Simulation summary

formula	symmetry	case	method	calculated VBM–CBM gap [eV]
GaAlN2	P3m1	-1% (0001) biaxial strain	HSE06@PBE	4.1
HfZrO4	P21	+1.6% biaxial strain in the (100) plane, other dimensions held	GGA-PBE	3.7
W2Ti2Si3Ge	Pmm2	+1% (010) biaxial strain	revPBE	0.0
Cd3ZnSeTe3	R3m	-	HSE06 hybrid DFT	1.2